Calculations on Hg_In (site 1 of 3) in indium aluminum arsenide In5Al2As7 (I-4m2, tetragonal) (1 out of 10) with r2SCAN meta-GGA (remark: doubtful) yield a net spin magnetic moment per cell of 0.333 Bohr magnetons and a largest atomic spin magnetic moment of 0.063 Bohr magnetons.
Calculations on Pd4Co3NiGe4 (I-42m) with SevenNet-l3i5 (machine-learned potential) yield a volume per atom of 14.0 Å³/atom.
With rVV10, we obtain for neutral V_Se (site 6 of 7) in W3MoSSe7 (Pm, monoclinic) (24-site supercell, all Δμ = 0 relative to the elemental phases) a defect formation energy of 2.76 eV.
Calculations on Fe_Ga in Nb2GaC MAX phase (P63/mmc, hexagonal) (25% Fe doping) with GGA-PBEsol yield an a of 3.094 Å, a c-axis length of 13.37 Å, a ⟨d⟩ from the doped site to its 12 NNs of 2.861 Å and a change in cell volume per atom of -2.273 %.
Calculations on neutral V_Hf in barium strontium hafnium oxide Ba2SrHf2O7 (I4/mmm, tetragonal) (24-atom supercell) with r2SCAN+D3(BJ)-ATM yield a net spin magnetic moment per cell of 4 Bohr magnetons and a largest atomic spin magnetic moment of 0.880 Bohr magnetons.
With BEEF-vdW, we obtain for the iron nickel arsenide Fe2Ni9As (P4/mmm, tetragonal) a D(E) averaged from about 0.4 eV below to about 0.4 eV above EF of 0.879 states/eV per atom, a spin polarization near the Fermi level of -49.75 % and a largest atomic spin magnetic moment of 2.889 Bohr magnetons.
With HSE06 hybrid DFT, we obtain for neutral V_O in MnC6N6H8O2 (C2/m, monoclinic) (46-site supercell, all Δμ = 0 relative to the elemental phases) (remark: doubtful: it includes the strain energy of another functional's geometry) a defect formation energy of 1.97 eV.
With r2SCAN meta-GGA, we obtain for neutral V_Ru in RuFeIr4 intermetallic (Pmmm, orthorhombic) (36-atom supercell) a mean outward relaxation of the nearest neighbours around the defect of -0.024 Å and a maximum change in position of a host atom of 0.054 Å.
Calculations on a (11-20)-oriented δ-Pd2Al3 surface (film thickness 8.4 Å) with DFT-LDA (remark: doubtful: the k-mesh, or the interpolation on it, may be too coarse) yield a D(E) averaged from about 0.2 eV below to about 0.2 eV above EF of 0.395 states/eV per atom.
Calculations on AlGa2B3N6 (P31m, trigonal) with DFT-LDA (remark: doubtful: it includes the strain energy of another functional's geometry) yield a formation energy per atom of -0.94 eV/atom.
Calculations on FeSeS (P213, cubic) with r2SCAN+rVV10 yield a formation energy per atom of -0.46 eV/atom.
With HISS, we obtain for the (110) surface of Rb2PdF3Br (Amm2) (7.2 Å film) (remark: doubtful: the cells may differ in a second way, such as a distortion that only some of them made, so their differences needn't come from the stated change) an electron affinity of 2.17 eV.
Calculations on a (11-20)-oriented Ga3AlN2P2 surface (R3m, rhombohedral) (film thickness 5.3 Å) with r2SCAN+SOC yield a calculated E_gap of 0.95 eV.
Calculations on Rb2NiCl5 (I4mm) with r2SCAN meta-GGA yield a K0 of 15 GPa.
Calculations on a neutral As vacancy in KNa2Au3As2 (R-3m) (32-atom cell, from the pure elements) with r2SCAN+rVV10 yield a defect formation energy of 2.14 eV.
Calculations on SbBrCl3 (P1, triclinic) with r2SCAN meta-GGA yield a calculated largest spacing between adjacent energy levels near the Fermi level of 1.991 eV and a calculated E_LUMO − E_HOMO of 1.701 eV.